According to transition-state theory on rev-vdW-DF2//r2SCAN+rVV10, the reaction Ru(tmm)(CO)3 → Ru(tmm)(CO)2* + CO* (Ru(tmm)(CO)3 = tricarbonyl(trimethylenemethane)ruthenium) at a full inhibitor layer of thiophene (bound by thiophene → C4H3S* + ½ H2; 3.9 per nm²) on clean (100)-oriented TiN surface (1.78 nm² surface unit cell, gas-phase pressure of 10 Pa) (remark: not checked against measurements; from a constrained structure, not a true saddle; its electronic state is in doubt; the top may be a constrained point on the way into the layer; with estimated vibrations) has a log10 of the forward rate constant from the adsorbed state (s⁻¹) at 250 °C of -5.3.
According to transition-state theory on HSE06-D3(BJ)//r2SCAN+rVV10, the reaction [C6H5N]H* + Hf(NEtMe)4 → [C6H5N]Hf(NEtMe)3* + HNEtMe (Hf(NEtMe)4 = tetrakis(ethylmethylamido)hafnium) at a full inhibitor layer of aniline (bound by aniline + OH* → C6H6N* + H2O; 4.2 per nm²) on amorphous HfO2 with 6.7 OH per nm² (1.19 nm² cell, gas at 10 Pa) (remark: not checked against measurements; a higher saddle may lie on the way; an unconfirmed saddle; crowded by its periodic images; one patch of a glass that a learned potential made; with estimated vibrations) has a log10 of the forward rate constant from the adsorbed state (s⁻¹) at 250 °C of -14.8.
At the transition-state theory on rev-vdW-DF2//r2SCAN+rVV10 level, the reaction [C4H9S]* + Ru(tmm)(CO)3 → [C4H9S]Ru(tmm)(CO)2* + CO (Ru(tmm)(CO)3 = tricarbonyl(trimethylenemethane)ruthenium) at a full inhibitor layer of butanethiol (bound by BuSH → C4H9S* + ½ H2; 5.4 per nm²) on clean Pt(111) surface (1.67 nm² surface unit cell, gas-phase pressure of 10 Pa) (remark: not checked against measurements; from a constrained structure, not a true saddle; with estimated vibrations) shows a log10 of the forward rate constant from the adsorbed state (s⁻¹) at 250 °C of -38.4.
At the transition-state theory on optB88-vdW//r2SCAN+rVV10 level, the reaction [C5H7O2]* + MoCp2H2 → H* + [C5H7O2]MoH(C5H5)2* (MoCp2H2 = bis(cyclopentadienyl)dihydridomolybdenum) at a full inhibitor layer of acetylacetone (enol) (bound by Hacac → C5H7O2* + ½ H2; 3.3 per nm²), less one molecule per cell, on clean Mo(110) surface (1.54 nm² surface unit cell, gas-phase pressure of 10 Pa) (remark: not checked against measurements; from a constrained structure, not a true saddle; with estimated vibrations) shows a log10 of the forward rate constant from the adsorbed state (s⁻¹) at 250 °C of -34.7.
At the transition-state theory on optB88-vdW//r2SCAN+rVV10 level, the reaction Hf(NMe2)4 → Hf(NMe2)3* + NMe2* (Hf(NMe2)4 = tetrakis(dimethylamido)hafnium) at a full inhibitor layer of ethanethiol (bound by EtSH → C2H5S* + ½ H2; 6.1 per nm²), less one molecule per cell, on clean Cu(111) surface (1.48 nm² surface unit cell, gas-phase pressure of 10 Pa) (remark: not checked against measurements; from a constrained structure, not a true saddle; with estimated vibrations) shows a log10 of the forward rate constant from the adsorbed state (s⁻¹) at 250 °C of -17.0.
At the transition-state theory on HSE06-D3(BJ)//r2SCAN+rVV10 level, the reaction Ru(dmbd)(CO)3 → Ru(dmbd)(CO)2* + CO (Ru(dmbd)(CO)3 = tricarbonyl(2,3-dimethylbutadiene)ruthenium) at a full inhibitor layer of bis(dimethylamino)dimethylsilane (bound by SiMe2(NMe2)2 + H* → SiC4H12N* + C2H7N; 0.7 per nm²) on SiOCH, modeled as methylated amorphous SiO₂ with 2.8 Si-CH₃ and 1.4 OH per nm² (1.45 nm² surface unit cell, gas-phase pressure of 10 Pa) (remark: not checked against measurements; from a constrained structure, not a true saddle; one patch of a glass that a learned potential made; the constraint may raise the top; the slab may have a lower form; the true top may be higher; with estimated vibrations) shows a log10 of the forward rate constant from the adsorbed state (s⁻¹) at 250 °C of -15.1.
According to transition-state theory on rev-vdW-DF2//r2SCAN+rVV10, the reaction SnCl4 → SnCl3* + Cl* (opening one of the surface's Si-Si bonds) on H-passivated Si(110) with a single H bonded to every outermost Si atom (1.25 nm² surface unit cell, gas-phase pressure of 10 Pa) (remark: this method missed its lab check on sticking probabilities; a lower path may exist; with estimated vibrations) has a log10 of the forward rate constant from the adsorbed state (s⁻¹) at 250 °C of -7.1.
At the transition-state theory on optB88-vdW//r2SCAN+rVV10 level, the reaction O-H* + MoO2Br2 → O-MoOBr2(OH)* on a-Al₂O₃ with a surface OH coverage of 7.2 per nm² (1.11 nm² surface unit cell, gas-phase pressure of 10 Pa) (remark: r2SCAN+rVV10 missed its lab check on sticking probabilities; includes a surface proton's move; one patch of a glass that a learned potential made; the slab has a lower form; with estimated vibrations) shows a log10 of the forward rate constant from the adsorbed state (s⁻¹) at 250 °C of 5.5.
At the transition-state theory on rev-vdW-DF2//r2SCAN+rVV10 level, the reaction Hf(NMe2)4 → C8H23HfN4* + H* (by C-H scission; Hf(NMe2)4 = tetrakis(dimethylamido)hafnium) at a full inhibitor layer of butanethiol (bound by BuSH → C4H9S* + H*; 5.1 per nm²), less one molecule per cell, on clean C54-TiSi₂(001) surface (1.57 nm² surface unit cell, gas-phase pressure of 10 Pa) (remark: not checked against measurements; an unconfirmed saddle; the slab has a lower form; with estimated vibrations) shows a log10 of the forward rate constant from the adsorbed state (s⁻¹) at 250 °C of -13.6.
At the transition-state theory on HSE06-D3(BJ)//r2SCAN+rVV10 level, the reaction O-H* + Ru(tmm)(CO)3 → O-Ru(CO)3(tmm·H)* (Ru(tmm)(CO)3 = tricarbonyl(trimethylenemethane)ruthenium) at a full inhibitor layer of butanethiol (bound by BuSH + OH* → C4H9S* + H2O; 3.0 per nm²), less one molecule per cell, on hydroxylated m-ZrO₂(1̄11) with 4.5 bridging OH/nm² (1.33 nm² surface unit cell, gas-phase pressure of 10 Pa) (remark: not checked against measurements; an unconfirmed saddle; with estimated vibrations) shows a log10 of the forward rate constant from the adsorbed state (s⁻¹) at 250 °C of -2.4.
According to transition-state theory on ωB97M-V//r2SCAN+rVV10, the reaction [C5H9O2]* + Hf(NMe2)4 → NMe2* + [C5H9O2]Hf(NMe2)3 (Hf(NMe2)4 = tetrakis(dimethylamido)hafnium) at a full inhibitor layer of pivalic acid (bound by tBuCOOH + NH2* → C5H9O2* + NH3; 3.4 per nm²), less one molecule per cell, on amorphous Si₃N₄ with 4.3×10¹⁴ cm⁻² NH₂ and 4.3×10¹⁴ cm⁻² NH (1.16 nm² surface unit cell, gas-phase pressure of 10 Pa) (remark: not checked against measurements; from a constrained structure, not a true saddle; its edge-sharing tetrahedra may be unusually reactive; one patch of a glass that a learned potential made; the slab has a lower form; with estimated vibrations) has a log10 of the forward rate constant from the adsorbed state (s⁻¹) at 250 °C of -25.3.
According to transition-state theory on rev-vdW-DF2//r2SCAN+rVV10, the reaction Hf(NMe2)4 → Hf(NMe2)3* + NMe2* (Hf(NMe2)4 = tetrakis(dimethylamido)hafnium) at a full inhibitor layer of hexanethiol (bound by HexSH → C6H13S* + ½ H2; 5.7 per nm²), less one molecule per cell, on clean Ru(0001) surface (1.57 nm² surface unit cell, gas-phase pressure of 10 Pa) (remark: not checked against measurements; a structure isn't fully relaxed; from a constrained structure, not a true saddle; with estimated vibrations) has a log10 of the forward rate constant from the adsorbed state (s⁻¹) at 250 °C of -56.9.
At the transition-state theory on optB88-vdW//r2SCAN+rVV10 level, the reaction MoCl5 → MoCl4* + Cl* at a full inhibitor layer of butylphosphonic acid (bound by BuPO3H2 + OH* → PC4H10O3* + H2O; 3.4 per nm²) on a-TiO₂ with a surface OH coverage of 4.1 per nm² (1.46 nm² surface unit cell, gas-phase pressure of 10 Pa) (remark: not checked against measurements; a higher saddle may lie on the way; an unconfirmed saddle; one patch of a glass that a learned potential made; with estimated vibrations) shows a log10 of the forward rate constant from the adsorbed state (s⁻¹) at 400 °C of 0.2.
According to transition-state theory on rev-vdW-DF2//r2SCAN+rVV10, the reaction Mo(NtBu)2(NMe2)2 → Mo(NtBu)(NMe2)2* + NtBu* (Mo(NtBu)2(NMe2)2 = bis(tert-butylimido)bis(dimethylamido)molybdenum) at a full inhibitor layer of butanal (bound by butanal → C4H7O* + ½ H2; 4.0 per nm²), less one molecule per cell, on clean W(110) surface (1.48 nm² surface unit cell, gas-phase pressure of 10 Pa) (remark: not checked against measurements; an unconfirmed saddle; its electronic state is in doubt; with estimated vibrations) has a log10 of the forward rate constant from the adsorbed state (s⁻¹) at 250 °C of -13.7.
According to transition-state theory on HSE06-D3(BJ)//r2SCAN+rVV10, the reaction [C6H6N]* + Ru(EtCp)2 → EtCp* + [C6H6N]Ru(EtCp) (Ru(EtCp)2 = bis(ethylcyclopentadienyl)ruthenium) at a full inhibitor layer of aniline (bound by aniline + OH* → C6H6N* + H2O; 3.6 per nm²), less one molecule per cell, on OH-covered wurtzite CoO(0001) (5.7 bridging OH/nm²) as a model for the native oxide on Co (1.40 nm² surface unit cell, gas-phase pressure of 10 Pa) (remark: not checked against measurements; from a constrained structure, not a true saddle; with estimated vibrations) has a log10 of the forward rate constant from the adsorbed state (s⁻¹) at 250 °C of -19.3.
At the transition-state theory on optB88-vdW//r2SCAN+rVV10 level, the reaction O-[C3H9Si]* + HfCl4 → O-HfCl3* + [C3H9Si]Cl at a full inhibitor layer of (dimethylamino)trimethylsilane (bound by SiMe3(NMe2) + H* → SiC3H9* + C2H7N; 3.9 per nm²), less one molecule per cell, on a-Ta₂O₅ with a surface OH coverage of 4.7 per nm² (1.27 nm² surface unit cell, gas-phase pressure of 10 Pa) (remark: not checked against measurements; one patch of a glass that a learned potential made; the slab has a lower form; with estimated vibrations) shows a log10 of the forward rate constant from the adsorbed state (s⁻¹) at 250 °C of -6.4.